First-principles data

CuNi2Te4 (Fd-3m, No. 227); r2SCAN meta-GGA; colour CIELAB (L*) 78; colour CIELAB (a*) -1; colour CIELAB (b*) 3; colour CIELAB (C*) 3
Sr2Pt2Zn15 (R-3m); r2SCAN meta-GGA; states at the Fermi level 0.26 per eV per atom
C14H10O6S (P21/m, No. 11); r²SCAN+rVV10; hole mass (along b) 1.1 m_e; hole mass (along a) 1.4 m_e; hole mass (normal to the ab plane) 13 m_e
CaZn3(CO3)4 (R32, No. 155); r2SCAN meta-GGA; mean Bader charge (Ca) 1.67 e; mean Bader charge (Zn) 1.47 e; mean Bader charge (C) 2.39 e; mean Bader charge (O) -1.30 e
Ba8Pd3Au (R-3m); r²SCAN+rVV10; net spin moment (with spin-orbit coupling) 0.60 μB per formula unit
C6H6BrClKNO3S (P21/c, No. 14); r²SCAN+rVV10; quadrupole coupling size (N) 5.97 MHz; highest NQR line (N) 5.92 MHz; field gradient Vzz (S) 1.12 ×10²¹ V/m²; field gradient's asymmetry (S) 0.57; quadrupole coupling size (S) 1.88 MHz; highest NQR line (S) 0.991 MHz
NaZn2GaBr6 (C2/c, No. 15); r²SCAN+rVV10; field gradient Vzz (Na) -0.63 ×10²¹ V/m²; field gradient's asymmetry (Na) 0.09; quadrupole coupling size (Na) 1.59 MHz; highest NQR line (Na) 0.796 MHz; field gradient Vzz (Zn) 2.54 ×10²¹ V/m²; field gradient's asymmetry (Zn) 0.94
ordered Sr0.5Ca0.5H2 (Pnma, No. 62); r2SCAN meta-GGA; electron effective mass 0.71 m_e
ordered Sb2Se0.75S2.25 (P-1, No. 2); r²SCAN+rVV10; shear modulus 16.1 GPa; Young's modulus 40.8 GPa; Poisson ratio 0.27; density 4.91 g/cm³; hydrostatic bulk modulus 26.1 GPa; universal anisotropy index 1.8
Y2Ni3Ga (P63/mmc); r2SCAN meta-GGA; elastic constant (C11) 208 GPa; elastic constant (C12) 57.1 GPa; elastic constant (C13) 77.0 GPa; elastic constant (C33) 207 GPa; elastic constant (C44) 38.7 GPa
FrScS2 (R-3m, No. 166); r²SCAN+rVV10; hole mass (in the ab plane) 1.4 m_e; hole mass (along c) 0.52 m_e
La5S7 (C2/m, No. 12); r²SCAN+rVV10; daylight through a 10 nm film 86 %; width of hyperbolic range 0.32 eV; mean interband ε2 from 800 to 2500 nm 3.0
LiMn3Br8 (R-3m, No. 166); r²SCAN+U+rVV10; mean Bader charge (Li) 0.90 e; mean Bader charge (Mn) 1.38 e; mean Bader charge (Br) -0.63 e
C14H12N4O3 (P-1, No. 2); r²SCAN+rVV10; bulk over shear modulus 3.02; longitudinal sound speed 3.65 km/s; transverse sound speed 1.75 km/s; mean sound speed 1.97 km/s; Debye temperature 281 K; minimum lattice thermal conductivity 0.91 W/(m K)
Mo2Ni6Cu (P42/mnm, No. 136); r2SCAN meta-GGA; mean Bader charge (Mo) 0.75 e; mean Bader charge (Ni) -0.23 e; mean Bader charge (Cu) -0.12 e
HfTi2AlN (P4/mmm, No. 123); r2SCAN meta-GGA; wavelength (dip in reflectance) 690 nm; reflectance (dip in reflectance) 44 %
Cs2LiMo3F12 (R-3m, No. 166); r²SCAN+U; mean Bader basin volume (Cs) 39.4 Å³; mean Bader basin volume (Li) 3.0 Å³; mean Bader basin volume (Mo) 12.9 Å³; mean Bader basin volume (F) 15.5 Å³
RbBaTaS4 (P21/m, No. 11); r²SCAN+rVV10; volume 30.8 Å³/atom
SrSb2F12 (C2, No. 5); r²SCAN+rVV10; bulk modulus 17 GPa
Ca5In2Sb (I4/mcm, No. 140); r2SCAN meta-GGA; magnetisation 0.027 T; spin polarisation at Fermi level -26 %
Ti4Ge2CO (P-3m1, No. 164); r2SCAN meta-GGA; formation energy -1.20 eV/atom
Sr2Au3In2 (Cmcm, No. 63); r2SCAN meta-GGA; nearest neighbours (Au–Au) 2.70 Å; nearest neighbours (Au–In) 2.82 Å; nearest neighbours (Sr–Au) 3.20 Å
NaH2ICl8 (C2/m, No. 12); r²SCAN+rVV10 shifted to the HSE06 gap; refractive index at 589 nm (at 8° from a) 2.22; refractive index at 589 nm (along b) 2.23; refractive index at 589 nm (nearly perpendicular to the ab plane) 2.27
Ba2LaAlSe5 (Cmc21, No. 36); HSE06 hybrid DFT; calculated least direct gap 2.44 eV; calculated band gap with spin-orbit coupling 2.36 eV